{"formula": "orthorhombic Rh2B", "sg": "Pnma", "xc": "r2SCAN", "permittivity at 633 nm (ε1)": -6.5, "permittivity at 633 nm (ε2)": 27}
{"formula": "tetragonal La2AgGa4Al3", "sg": "P-4m2", "xc": "r2SCAN", "permittivity at 633 nm (ε1)": -1.2, "permittivity at 633 nm (ε2)": 31}
{"formula": "tetragonal Ba2Cu6As5", "sg": "I4/mmm", "xc": "r2SCAN", "permittivity at 633 nm (ε1)": -0.91, "permittivity at 633 nm (ε2)": 5.5}
{"formula": "hexagonal SrY3", "sg": "P-6m2", "xc": "r2SCAN", "permittivity at 633 nm (ε1)": -1.5, "permittivity at 633 nm (ε2)": 19}
{"formula": "cubic RhPdGe", "sg": "F-43m", "xc": "r2SCAN", "permittivity at 633 nm (ε1)": -2.8, "permittivity at 633 nm (ε2)": 19}
{"formula": "La2Zn", "sg": "Cmcm", "xc": "r2SCAN", "permittivity at 633 nm (ε1)": -13, "permittivity at 633 nm (ε2)": 25}
{"formula": "tetragonal SrPdBi", "sg": "I41md", "xc": "r2SCAN+rVV10", "permittivity at 633 nm (ε1)": -2.8, "permittivity at 633 nm (ε2)": 13}
{"formula": "hexagonal La2RuAl3", "sg": "P63/mmc", "xc": "r2SCAN", "permittivity at 633 nm (ε1)": 4.4, "permittivity at 633 nm (ε2)": 26}
{"formula": "rhombohedral Ca2NiGe", "sg": "R3m", "xc": "r2SCAN+rVV10", "permittivity at 633 nm (ε1)": -4.0, "permittivity at 633 nm (ε2)": 7.5}
{"formula": "tetragonal Ca2IrBiN", "sg": "P4/mmm", "xc": "r2SCAN", "permittivity at 633 nm (ε1)": -4.0, "permittivity at 633 nm (ε2)": 6.5}
{"formula": "monoclinic Ca2Rh2InSn3", "sg": "Cm", "xc": "r2SCAN", "permittivity at 633 nm (ε1)": 0.33, "permittivity at 633 nm (ε2)": 13}
{"formula": "Y3Rh2Ge3", "sg": "Cmcm", "xc": "r2SCAN", "permittivity at 633 nm (ε1)": 2.3, "permittivity at 633 nm (ε2)": 15}
{"formula": "Mg4Rh2AlSi", "sg": "P-6m2", "xc": "r2SCAN", "permittivity at 633 nm (ε1)": 2.2, "permittivity at 633 nm (ε2)": 14}
{"formula": "tetragonal LaRh2SnP", "sg": "P4/nmm", "xc": "r2SCAN", "permittivity at 633 nm (ε1)": 2.3, "permittivity at 633 nm (ε2)": 16}
{"formula": "SrCaRu2Ge2", "sg": "P4mm", "xc": "r2SCAN", "permittivity at 633 nm (ε1)": 4.3, "permittivity at 633 nm (ε2)": 14}
{"formula": "Sc3Cu3Ge2Si", "sg": "P-62m", "xc": "r2SCAN", "permittivity at 633 nm (ε1)": 6.6, "permittivity at 633 nm (ε2)": 19}
{"formula": "hexagonal Sc4SbS3", "sg": "P63/mmc", "xc": "r2SCAN", "permittivity at 633 nm (ε1)": -4.1, "permittivity at 633 nm (ε2)": 6.3}
{"formula": "Mg2Pt3Al", "sg": "Cmmm", "xc": "r2SCAN", "permittivity at 633 nm (ε1)": -6.3, "permittivity at 633 nm (ε2)": 15}
{"formula": "monoclinic Ca2RhZn", "sg": "P21/m", "xc": "r2SCAN", "permittivity at 633 nm (ε1)": -4.6, "permittivity at 633 nm (ε2)": 14}
{"formula": "Mg2Rh5Ge", "sg": "Pbam", "xc": "r2SCAN", "permittivity at 633 nm (ε1)": -7.0, "permittivity at 633 nm (ε2)": 21}
{"formula": "monoclinic Ca2Fe2C3", "sg": "C2/m", "xc": "r2SCAN", "permittivity at 633 nm (ε1)": 3.9, "permittivity at 633 nm (ε2)": 20}
{"formula": "La2YRhPd2Sn3", "sg": "Amm2", "xc": "r2SCAN", "permittivity at 633 nm (ε1)": 4.9, "permittivity at 633 nm (ε2)": 20}
{"formula": "cubic ScPdCuIn", "sg": "F-43m", "xc": "r2SCAN", "permittivity at 633 nm (ε1)": -7.3, "permittivity at 633 nm (ε2)": 7.6}
{"formula": "tetragonal Hf2TaRh", "sg": "P4/mmm", "xc": "r2SCAN", "permittivity at 633 nm (ε1)": -6.2, "permittivity at 633 nm (ε2)": 17}
{"formula": "NiIrPt2", "sg": "Cmmm", "xc": "r2SCAN", "permittivity at 633 nm (ε1)": -22, "permittivity at 633 nm (ε2)": 26}
{"formula": "tetragonal ScNiIr2", "sg": "P4/mmm", "xc": "r2SCAN", "permittivity at 633 nm (ε1)": -6.5, "permittivity at 633 nm (ε2)": 22}
{"formula": "hexagonal HfAgSi", "sg": "P-6m2", "xc": "r2SCAN", "permittivity at 633 nm (ε1)": 3.7, "permittivity at 633 nm (ε2)": 22}
{"formula": "hexagonal ScNi2Si", "sg": "P63/mmc", "xc": "r2SCAN", "permittivity at 633 nm (ε1)": 1.4, "permittivity at 633 nm (ε2)": 11}
{"formula": "tetragonal AgGaAl5", "sg": "P4/mmm", "xc": "r2SCAN", "permittivity at 633 nm (ε1)": -32, "permittivity at 633 nm (ε2)": 33}
{"formula": "CaLa3Ga4", "sg": "P4/mmm", "xc": "r2SCAN", "permittivity at 633 nm (ε1)": -4.3, "permittivity at 633 nm (ε2)": 30}
{"formula": "Y3AgIn2", "sg": "P-3m1", "xc": "r2SCAN", "permittivity at 633 nm (ε1)": 0.12, "permittivity at 633 nm (ε2)": 20}
{"formula": "rhombohedral Ta6W", "sg": "R-3", "xc": "r2SCAN", "permittivity at 633 nm (ε1)": -1.0, "permittivity at 633 nm (ε2)": 11}